Simulation summary

Task: estimate the r2SCAN on HSE06 geometries result for Si-site Ni (Ni_Si) in 4H-CSi in P6_3mc, #186 (4H polytype, charge -2, spin 1, on the hexagonal site of Si, about C3v symmetry, nucleus: C with 4 Si at 1.87 to 1.90 Å, 4.77 Å from the atom with the most spin, mean of 6 alike) (remark: in a test radical the isotropic part was over 25% off the all-electron value).
Answer: isotropic ¹³C hyperfine coupling constant 5.56 MHz and ¹³C anisotropic hyperfine parameter b (A∥ = a + 2b) 0.98 MHz

Q: What does DD-PBE0 on HSE06 geometries give for a defect pair of a monovacancy and the H interstitial (V_C–H_i) in diamond (C) (charge 0, spin 3/2, about C3v symmetry, nucleus: C with 4 C at 1.54 Å, 2.52 Å from the atom with the most spin, mean of 3 alike, the lower in isotropic coupling's size of 2 such) (remark: a state with opposed spins is lower; not HSE06's ground state)?
A: The isotropic ¹³C hyperfine coupling constant is 3.80 MHz, the ¹³C anisotropic hyperfine parameter b (A∥ = a + 2b) is -0.40 MHz and the atomic spin population (Voronoi partitioning) is 0.014 electrons.